Crystal  Symmetry  System  observed  Functional  Result
LiNbO3-type manganese metastannate  -  substitutional Bi impurity at the Sn site, 1 out of 8  -  PBEsol  lattice constant a 5.379 Å; lattice constant c 14.15 Å; ⟨d⟩ from the doped site to its 6 NNs 2.323 Å; atomic volume change ΔΩ/Ω_0 1.136 %
trigonal Sn2SiGe3  P3m1, trigonal  -  -  r2SCAN  lattice constant a 4.198 Å; lattice constant c 10.31 Å
tetragonal TiNbN2  P4/mmm, tetragonal  -  -  LDA  lattice constant a 3.027 Å; lattice constant c 4.270 Å; mass per unit volume 7.163 g cm⁻³; average nearest-neighbor distance 2.135 Å; average distance d_avg from N to the 6 nearest atoms 2.139 Å
monoclinic WCrSi4  C2/m, monoclinic  substitutional Co impurity at the Cr site, 1 out of 6  -  PBEsol  lattice constant a 8.264 Å; unit-cell edge length b 3.160 Å; lattice constant c 6.225 Å; ⟨d⟩ from the doped site to its 10 NNs 2.535 Å; atomic volume change ΔΩ/Ω_0 0.004 %
rhombohedral silver hydrogen difluoride  R-3m, rhombohedral  substitutional O impurity at the F site, 1 out of 16  -  PBE  lattice constant a 3.775 Å; lattice constant c 14.27 Å; mean shortest interatomic distance from the doping site 1.012 Å; atomic volume change ΔΩ/Ω_0 -2.128 %
trigonal cadmium germanium nitride  P3m1, trigonal  substitutional Al impurity at the Ge site, with 11.1% aluminum and +1% equibiaxial strain parallel to (0001) in the ordered crystal's frame  -  PBE  lattice constant a 3.360 Å; lattice constant c 5.802 Å; mean shortest interatomic distance from the doping site 1.807 Å; atomic volume change ΔΩ/Ω_0 -0.231 %
hexagonal vanadium(III) nitride  P63mc, hexagonal  -  VN (B1 rock-salt, Fm-3m): density 6.04 g/cm³ (directly measured, not X-ray)  PBEsol  lattice constant a 2.968 Å; lattice constant c 5.448 Å; mass per unit volume 5.191 g cm⁻³; average nearest-neighbor distance 1.850 Å; shortest interatomic distance d_min 1.850 Å
Ge2Sb2Te5  Cm  -  Ge2Sb2Te5 (trigonal, P-3m1): density 6.441 g/cm³ (X-ray density)  PBE  lattice constant a 13.75 Å; unit-cell edge length b 5.997 Å; lattice constant c 9.744 Å; mass per unit volume 5.827 g cm⁻³; average nearest-neighbor distance 2.862 Å; average distance d_avg from Sb to the 6 nearest atoms 3.111 Å
monoclinic Zn2GeSiN4  Pc, monoclinic  -  -  PBE  lattice constant a 5.161 Å; unit-cell edge length b 5.395 Å; lattice constant c 8.212 Å; mass per unit volume 5.359 g cm⁻³; average nearest-neighbor distance 1.846 Å; conventional-cell β 128.8 deg
stannite-type Cu2ZnGeTe4  -  substitutional Cd impurity at the Cu site, 1 out of 8  -  r2SCAN  lattice constant a 6.095 Å; lattice constant c 12.06 Å; ⟨d⟩ from the doped site to its 4 NNs 2.793 Å; atomic volume change ΔΩ/Ω_0 2.891 %
rhombohedral Li2TaNbO6  R3, rhombohedral  substitutional N impurity at the O site (site 1 of 2), 1 out of 24  -  PBE  lattice constant a 5.256 Å; lattice constant c 14.49 Å; ⟨d⟩ from the doped site to its 4 NNs 2.175 Å; atomic volume change ΔΩ/Ω_0 0.434 %
tetragonal ScSbO4  I-4, tetragonal  -  -  PBEsol  lattice constant a 6.042 Å; lattice constant c 8.693 Å
tetragonal Na2TaNbO6  P4/m, tetragonal  -  -  PBE  lattice constant a 5.544 Å; lattice constant c 3.986 Å; mass per unit volume 5.638 g cm⁻³; average nearest-neighbor distance 2.104 Å; average distance d_avg from Na to the 12 nearest atoms 2.796 Å
CrB-type calcium monosilicide  -  substitutional Sb impurity at the Si site, 1 out of 16  -  PBEsol  lattice constant a 4.498 Å; unit-cell edge length b 10.72 Å; lattice constant c 3.881 Å; ⟨d⟩ from the doped site to its 2 NNs 2.703 Å; atomic volume change ΔΩ/Ω_0 1.430 %
CsCl-type rubidium iodide  Pm-3m, cubic  substitutional Te impurity at the I site, 1 out of 16  -  PBE  lattice constant a 4.485 Å; ⟨d⟩ from the doped site to its 8 NNs 3.883 Å; atomic volume change ΔΩ/Ω_0 -0.016 %
rhombohedral RhCo  R-3m, rhombohedral  substitutional Au impurity at the Rh site, 1 out of 16  -  PBE  lattice constant a 2.653 Å; lattice constant c 12.77 Å; ⟨d⟩ from the doped site to its 12 NNs 2.681 Å; atomic volume change ΔΩ/Ω_0 0.968 %